Within r2SCAN meta-GGA, Sc₂Rh₃Zn₂ [C2/m, #12] is found to have a ⟨V_Bader⟩(Sc) of 10.1 Å3, a ⟨V_Bader⟩(Rh) of 20.5 Å3 and a ⟨V_Bader⟩(Zn) of 13.8 Å3.
Within r2SCAN meta-GGA, CaRh₃Sn₂ [P6mm, #183] is found to have a ⟨V_Bader⟩(Ca) of 14.8 Å3, a ⟨V_Bader⟩(Rh) of 21.4 Å3 and a ⟨V_Bader⟩(Sn) of 20.3 Å3.
Within r2SCAN meta-GGA, Au₆Zn₁₂Sn [R3̄m, #166] is found to have a ⟨V_Bader⟩(Au) of 22.2 Å3, a ⟨V_Bader⟩(Zn) of 14.0 Å3 and a ⟨V_Bader⟩(Sn) of 27.9 Å3.
Within r2SCAN meta-GGA, MgTi4Ru5 [P4/mmm] is found to have a ⟨V_Bader⟩(Mg) of 5.3 Å3, a ⟨V_Bader⟩(Ti) of 9.1 Å3 and a ⟨V_Bader⟩(Ru) of 20.8 Å3.
Within r2SCAN meta-GGA, Ag₅S₂F [Cm, #8] is found to have a ⟨V_Bader⟩(Ag) of 17.9 Å3, a ⟨V_Bader⟩(S) of 20.3 Å3 and a ⟨V_Bader⟩(F) of 12.6 Å3.
Fe₂Pt₅Al [Pbam, #55] was studied in r2SCAN meta-GGA, where its ⟨V_Bader⟩(Fe) equals 9.6 Å3, its ⟨V_Bader⟩(Pt) equals 18.3 Å3 and its ⟨V_Bader⟩(Al) equals 4.6 Å3.
MgTiZnIn [Pmmm] was studied in r2SCAN meta-GGA, where its ⟨V_Bader⟩(Mg) equals 6.2 Å3, its ⟨V_Bader⟩(Ti) equals 14.7 Å3, its ⟨V_Bader⟩(Zn) equals 22.8 Å3 and its ⟨V_Bader⟩(In) equals 28.5 Å3.
Fr4HfSe4 [I-42m] was studied in r2SCAN+rVV10, where its ⟨V_Bader⟩(Fr) equals 46.0 Å3, its ⟨V_Bader⟩(Hf) equals 15.1 Å3 and its ⟨V_Bader⟩(Se) equals 47.0 Å3.
Within r2SCAN+rVV10, Ac₂Te₂S [Cmc2₁, #36] is found to have a ⟨V_Bader⟩(Ac) of 27.0 Å3, a ⟨V_Bader⟩(Te) of 49.2 Å3 and a ⟨V_Bader⟩(S) of 29.4 Å3.
CrOF [Pmmn, #59] was studied in r2SCAN+U+rVV10, where its ⟨V_Bader⟩(Cr) equals 7.8 Å3, its ⟨V_Bader⟩(O) equals 11.4 Å3 and its ⟨V_Bader⟩(F) equals 13.0 Å3.
Within r2SCAN meta-GGA, MgNiCu₁₄ [Amm2, #38] is found to have a ⟨V_Bader⟩(Mg) of 4.9 Å3, a ⟨V_Bader⟩(Ni) of 13.3 Å3 and a ⟨V_Bader⟩(Cu) of 12.0 Å3.
FrTa(PO₄)₂ [C2/m, #12] was studied in r2SCAN meta-GGA, where its ⟨V_Bader⟩(Fr) equals 42.0 Å3, its ⟨V_Bader⟩(Ta) equals 8.8 Å3, its ⟨V_Bader⟩(P) equals 2.9 Å3 and its ⟨V_Bader⟩(O) equals 17.0 Å3.
SrPt₈P₂ [C2/m, #12] was studied in r2SCAN meta-GGA, where its ⟨V_Bader⟩(Sr) equals 15.8 Å3, its ⟨V_Bader⟩(Pt) equals 17.7 Å3 and its ⟨V_Bader⟩(P) equals 11.7 Å3.
Sc₃MgCu₄ [R3̄m, #166] was studied in r2SCAN meta-GGA, where its ⟨V_Bader⟩(Sc) equals 11.4 Å3, its ⟨V_Bader⟩(Mg) equals 6.1 Å3 and its ⟨V_Bader⟩(Cu) equals 22.9 Å3.
GdRh3C [Pm-3m] was studied in r2SCAN meta-GGA, where its ⟨V_Bader⟩(Gd) equals 14.9 Å3, its ⟨V_Bader⟩(Rh) equals 16.5 Å3 and its ⟨V_Bader⟩(C) equals 7.8 Å3.
Pd2SnTe3 [P-3m1] was studied in r2SCAN+rVV10, where its ⟨V_Bader⟩(Pd) equals 19.1 Å3, its ⟨V_Bader⟩(Sn) equals 23.3 Å3 and its ⟨V_Bader⟩(Te) equals 28.0 Å3.
Ga₂Se₃ (digallium triselenide) [P6₁22, #178] was studied in r2SCAN+rVV10, where its ⟨V_Bader⟩(Ga) equals 14.5 Å3 and its ⟨V_Bader⟩(Se) equals 31.7 Å3.
C₂H₈Cl₂N₄O₂Zn [P1̄, #2] was studied in r2SCAN+rVV10, where its ⟨V_Bader⟩(Zn) equals 11.7 Å3, its ⟨V_Bader⟩(C) equals 3.9 Å3, its ⟨V_Bader⟩(O) equals 15.6 Å3, its ⟨V_Bader⟩(N) equals 16.3 Å3, its ⟨V_Bader⟩(H) equals 3.2 Å3 and its ⟨V_Bader⟩(Cl) equals 33.0 Å3.
Within r2SCAN meta-GGA, SrSmCuS3 [Pnma] is found to have a ⟨V_Bader⟩(Sr) of 18.8 Å3, a ⟨V_Bader⟩(Sm) of 17.3 Å3, a ⟨V_Bader⟩(Cu) of 13.5 Å3 and a ⟨V_Bader⟩(S) of 28.6 Å3.
Within r2SCAN meta-GGA, LiSc₂MgHg₄ [R3̄m, #166] is found to have a ⟨V_Bader⟩(Li) of 3.7 Å3, a ⟨V_Bader⟩(Sc) of 12.0 Å3, a ⟨V_Bader⟩(Mg) of 6.5 Å3 and a ⟨V_Bader⟩(Hg) of 31.5 Å3.
MgRu₂Sn₂ [P4/mbm, #127] was studied in r2SCAN meta-GGA, where its ⟨V_Bader⟩(Mg) equals 6.9 Å3, its ⟨V_Bader⟩(Ru) equals 21.4 Å3 and its ⟨V_Bader⟩(Sn) equals 19.7 Å3.
Within r2SCAN+rVV10, Ca₃Ga₂Cl₈ [C2/m, #12] is found to have a ⟨V_Bader⟩(Ca) of 13.0 Å3, a ⟨V_Bader⟩(Ga) of 25.8 Å3 and a ⟨V_Bader⟩(Cl) of 34.4 Å3.
Within r2SCAN meta-GGA, Ti6NiSb2 [P-62m] is found to have a ⟨V_Bader⟩(Ti) of 12.8 Å3, a ⟨V_Bader⟩(Ni) of 21.7 Å3 and a ⟨V_Bader⟩(Sb) of 29.4 Å3.
Within r2SCAN meta-GGA, K2EuF6 [Immm] is found to have a ⟨V_Bader⟩(K) of 18.6 Å3, a ⟨V_Bader⟩(Eu) of 13.4 Å3 and a ⟨V_Bader⟩(F) of 15.5 Å3.
ZrPd₃In₂ [P3̄m1, #164] was studied in r2SCAN meta-GGA, where its ⟨V_Bader⟩(Zr) equals 13.6 Å3, its ⟨V_Bader⟩(Pd) equals 19.5 Å3 and its ⟨V_Bader⟩(In) equals 17.1 Å3.
SrAuF₆ [C2/m, #12] was studied in r2SCAN meta-GGA, where its ⟨V_Bader⟩(Sr) equals 16.7 Å3, its ⟨V_Bader⟩(Au) equals 13.3 Å3 and its ⟨V_Bader⟩(F) equals 13.9 Å3.
Within r2SCAN meta-GGA, HfTa₃C₂ [P3̄m1, #164] is found to have a ⟨V_Bader⟩(Hf) of 13.3 Å3, a ⟨V_Bader⟩(Ta) of 16.5 Å3 and a ⟨V_Bader⟩(C) of 11.7 Å3.
Na₃RuH₇ [P4₂/mnm, #136] was studied in r2SCAN meta-GGA, where its ⟨V_Bader⟩(Na) equals 9.6 Å3, its ⟨V_Bader⟩(Ru) equals 17.2 Å3 and its ⟨V_Bader⟩(H) equals 10.2 Å3.
ScNiRhIr [Pmmm, #47] was studied in r2SCAN meta-GGA, where its ⟨V_Bader⟩(Sc) equals 8.9 Å3, its ⟨V_Bader⟩(Ni) equals 12.1 Å3, its ⟨V_Bader⟩(Rh) equals 16.5 Å3 and its ⟨V_Bader⟩(Ir) equals 18.9 Å3.
Within r2SCAN meta-GGA, Ta2Mn3Ir [R-3m] is found to have a ⟨V_Bader⟩(Ta) of 15.7 Å3, a ⟨V_Bader⟩(Mn) of 12.1 Å3 and a ⟨V_Bader⟩(Ir) of 20.8 Å3.
Ba₃NbF₁₀ [Cmcm, #63] was studied in r2SCAN meta-GGA, where its ⟨V_Bader⟩(Ba) equals 23.4 Å3, its ⟨V_Bader⟩(Nb) equals 10.2 Å3 and its ⟨V_Bader⟩(F) equals 13.9 Å3.
Pd8AlSn2 [Immm] was studied in r2SCAN meta-GGA, where its ⟨V_Bader⟩(Pd) equals 17.5 Å3, its ⟨V_Bader⟩(Al) equals 7.5 Å3 and its ⟨V_Bader⟩(Sn) equals 15.6 Å3.